Compound	Case	Method	Remark	Activation energy of the defect's diffusivity (charge +1, 100 to 400 °C) [eV]	Log10 of the diffusivity's Arrhenius prefactor in cm²/s (charge +1, 100 to 400 °C)
interstitial H in amorphous In-Si oxide (In:Si = 5:1)	155-atom sample no. 1	HISS + transition-state theory with r²SCAN prefactors	a learned potential made the glass; the activation energy is too high, to judge by measurements on In-Ga-Zn oxides	1.25	-0.9